Calculated properties

Compound & Symmetry & System & Functional & Remark & Result \\
\hline
trigonal PtHfSSe3 & No. 156 & +4.5% biaxial (0001) strain at constant perpendicular cell length & r²SCAN+D3(BJ) & - & strain-induced change in total energy 48.87 meV per atom; half-trace of the in-plane stress tensor (compression negative) 6.973 GPa \\
CdSn3O4 & Amm2 & +2% biaxial strain in the (001) plane & rVV10 & - & strain-induced change in total energy 5.073 meV per atom; half-trace of the in-plane stress tensor (compression negative) 2.135 GPa \\
tetragonal ZrMgN2 & No. 141 & (001) plane strained biaxially by -2% & DFT-PBEsol & - & strain-induced change in total energy 13.54 meV per atom; half-trace of the in-plane stress tensor (compression negative) -9.886 GPa \\
hexagonal LiAgNaSb & No. 186 & (0001) plane strained biaxially by -1% & DFT-r2SCAN & - & strain-induced change in total energy 1.276 meV per atom; half-trace of the in-plane stress tensor (compression negative) -0.942 GPa \\
kesterite CZTSe & No. 82 & (100) plane strained biaxially by +0.5% & DFT-PBEsol & - & strain-induced change in total energy 0.242 meV per atom; half-trace of the in-plane stress tensor (compression negative) 0.342 GPa \\
Rb2PtSe2 & Immm & +2.4% biaxial strain in the (100) plane & DFT-r2SCAN & - & strain-induced change in total energy 5.895 meV per atom; half-trace of the in-plane stress tensor (compression negative) 1.272 GPa \\
InGaB2N4 & Amm2 & +3.6% uniaxial strain along [010], other dimensions held & DFT-PBEsol & - & strain-induced change in total energy 12.96 meV per atom; uniaxial stress σ (positive in tension) 11.77 GPa \\
cubic Co4NbTa3Ge4 & No. 215 & ε_[110] = -0.5%, uniaxial & DFT-PBEsol & - & strain-induced change in total energy 0.329 meV per atom; uniaxial stress σ (positive in tension) -1.407 GPa \\
tetragonal Zn2SeTe & No. 115 & ε_[001] = +1%, uniaxial & DFT-r2SCAN & - & strain-induced change in total energy 0.698 meV per atom; uniaxial stress σ (positive in tension) 0.446 GPa \\
monoclinic HSbS2 & No. 12 & +2.4% biaxial (010) strain at constant perpendicular cell length & BEEF-vdW & - & strain-induced change in total energy 1.577 meV per atom; half-trace of the in-plane stress tensor (compression negative) 0.483 GPa \\
tetragonal Pt2Ti2GeSi & No. 115 & (001) plane strained biaxially by -2.4% & TPSS & - & strain-induced change in total energy 13.62 meV per atom; half-trace of the in-plane stress tensor (compression negative) -4.421 GPa \\
wolframite-type scandium niobate & No. 13 & under uniaxial strain of +2% in the [001] direction, other dimensions fixed & MACE-MPA-0+D3(BJ) (machine-learned potential) & - & strain-induced change in total energy 4.065 meV per atom; uniaxial stress σ (positive in tension) 5.455 GPa \\
hexagonal gallium(III) sulfide & - & +2% biaxial (0001) strain at constant perpendicular cell length & DFT-PBEsol & - & strain-induced change in total energy 3.575 meV per atom; half-trace of the in-plane stress tensor (compression negative) 1.254 GPa \\
CsKPdCl4 & Pmmm & +3% biaxial strain in the (001) plane, other dimensions held & DFT-r2SCAN & - & strain-induced change in total energy 5.339 meV per atom; half-trace of the in-plane stress tensor (compression negative) 0.784 GPa \\
triclinic ZnMgSeS & No. 1 & (001) plane strained biaxially by +1.2% & DFT-PBEsol & - & strain-induced change in total energy 1.718 meV per atom; half-trace of the in-plane stress tensor (compression negative) 1.047 GPa \\
ZnTe & P6422 & +0.75% uniaxial strain along [0001] & Stillinger-Weber (force field) & doubtful: it relaxed to a cell whose proportions differ from the given one's by over 8% & strain-induced change in total energy 0.260 meV per atom; uniaxial stress σ (positive in tension) 0.434 GPa \\